Simulation summary

* a free-standing (100) film of 6 cation layers cut from polar orthorhombic (Pca21) Hf0.5Zr0.5O2, polar axis c, Hf and Zr in alternate planes, 1×2 cell, bare, doped with 2 Ga for Hf and 1 O vacancy per 51 Å² cell, dopants in the middle layers: r²SCAN+rVV10 (remark: not checked against measurements; the doped film is only metastable) energy of solution per Ga ion, β-Ga2O3 taken up, monoclinic HfO2 given off 1.107 eV per Ga